[rev-vdW-DF2 on r2SCAN+rVV10 geometries] hydrogenated amorphous silicon carbon nitride (SiCN:H) with 39 at.% H (model composition Si36N22C28H54), reaction Si-CH3 + H2 → Si-H + CH4 of one molecule with one Si-CH3 bond, at one 1.87 Å Si–C linkage selected for a low-energy saddle point, target Si bonded to 2 N and 2 C, leaving C to 3 H and 1 Si, with Si–C–X angles of 109°, 110° and 114° (remark: not checked against measurements; the glass is a bond-switching model): reactant complex energy with respect to the isolated molecule and the empty glass = -0.11 eV
[PBE0-D3(BJ) on r2SCAN+rVV10 geometries] Si40C44H60 model of a-SiC:H at 42 at% H, reaction Si-H + H2O → Si-OH + H2 of one molecule with one Si-H bond, at one Si–H bond of length 1.49 Å chosen for an energetically low product, with nearest neighbours 1 H and 3 C for the attacked atom and 1 Si for the leaving atom (remark: not checked against measurements; the glass is a bond-switching model): reactant complex energy with respect to the isolated molecule and the empty glass = -0.37 eV
[r2SCAN on r2SCAN+rVV10 geometries] amorphous organosilicate dielectric (SiCOH) with a CH2 bridge fraction of 0.25 (model composition Si32C16O48H32), reaction Si-O + HF → Si-F + H-O of one molecule with one Si-O bond, one site picked for a low-lying TS, d(Si–O) = 1.62 Å, ∠Si–O–Si = 127°, attacked Si bound to 3 O + 1 C, leaving O to 2 Si (remark: not checked against measurements; the glass is a bond-switching model): reactant complex energy with respect to the isolated molecule and the empty glass = -0.47 eV
[rev-vdW-DF2 on r2SCAN+rVV10 geometries] porous organosilicate glass (SiCOH) with a CH3:Si ratio of 2:3 (Si27C18O45H54 model), reaction Si-CH3 + HCl → Si-Cl + CH4 of one molecule with one Si-CH3 bond, scission of a representative 1.83 Å bond, with 3 O and 1 C around the attacked silicon and 3 H and 1 Si around the leaving carbon, whose other bonds lie 110°, 111° and 111° from it (remark: not checked against measurements; the glass is a bond-switching model): reactant complex energy with respect to the isolated molecule and the empty glass = -0.39 eV
[rev-vdW-DF2 on r2SCAN+rVV10 geometries] B/P co-doped amorphous silica (3 B and 2 P per 14 Si, Si28B6P4O75 supercell), reaction B-O + H2O → B-OH + H-O of one molecule with one B-O bond, for one 1.37 Å B–O bond chosen for a low-energy transition state, attacked B bonded to 3 O, leaving O bonded to 1 B and 1 Si with a bond angle of 123° (remark: not checked against measurements; the glass is a bond-switching model): reactant complex energy with respect to the isolated molecule and the empty glass = -0.54 eV
[r2SCAN+rVV10] amorphous Si2N2O network, reaction Si-O + H2 → Si-H + H-O of one molecule with one Si-O bond, one site picked for a low-lying TS, d(Si–O) = 1.64 Å, ∠Si–O–Si = 115°, attacked Si bound to 1 O + 3 N, leaving O to 2 Si (remark: not checked against measurements; a learned potential made the glass): reactant complex energy with respect to the isolated molecule and the empty glass = 0.00 eV
[PBE0-D3(BJ) on r2SCAN+rVV10 geometries] SiOCN glass (H atomic fraction 11%, model stoichiometry Si40O40N18C10H14), reaction Si-C + H2 → Si-H + H-C of one molecule with one Si-C bond, attack on Si bonded to 3 O and 1 C, cleaving one 1.98 Å bond to C that carries 2 H and 2 Si, at 101°, 102° and 140° to that bond, site chosen for low product energy (remark: not checked against measurements; the glass is a bond-switching model): reactant complex energy with respect to the isolated molecule and the empty glass = -0.16 eV
[PBE0-D3(BJ) on r2SCAN+rVV10 geometries] fluorine-doped silicate glass (SiOF) with 7 at% F (Si36F8O68 supercell), reaction Si-F + NH3 → Si-NH2 + HF of one molecule with one Si-F bond, at one 1.58 Å bond picked for a low transition state, with the attacked Si bonded to F at 1.58, O at 1.60, O at 1.61 and O at 1.62 Å, and the leaving F to Si at 1.58 Å, the 2nd of 2 such (remark: not checked against measurements; the glass is a bond-switching model): reactant complex energy with respect to the isolated molecule and the empty glass = -0.46 eV